{"compound": "monoclinic Bi2Sb3GaTe9", "space_group": "#8", "method": "optPBE-vdW", "remark": "doubtful: it includes the strain energy of another functional's geometry", "formation energy [eV/atom]": -0.15}
{"compound": "monoclinic Ti3PdNi3P4", "space_group": "#6", "method": "r2SCAN", "formation energy [eV/atom]": -0.98}
{"compound": "tetragonal TaWMo", "space_group": "#107", "method": "PET-OMAD-S (machine-learned potential)", "formation energy [eV/atom]": -0.12}
{"compound": "orthorhombic TiIr5", "space_group": "#65", "method": "optPBE-vdW", "remark": "doubtful: it includes the strain energy of another functional's geometry", "formation energy [eV/atom]": -0.45}
{"compound": "orthorhombic Cs2AgAuBr2Cl4", "space_group": "#69", "method": "MACE-MPA-0 (machine-learned potential)", "formation energy [eV/atom]": -1.16}
{"compound": "rhombohedral Pt3Ag2", "space_group": "#166", "method": "r2SCAN+SOC", "remark": "doubtful: it includes the strain energy of another functional's geometry", "formation energy [eV/atom]": -0.03}
{"compound": "tetragonal Rb2MgCl2Br2", "space_group": "#139", "method": "r2SCAN+rVV10", "remark": "doubtful: it includes the strain energy of another functional's geometry", "formation energy [eV/atom]": -2.20}
{"compound": "tetragonal Sc2MoSi2", "space_group": "#127", "method": "r2SCAN+SOC", "remark": "doubtful: it includes the strain energy of another functional's geometry", "formation energy [eV/atom]": -0.70}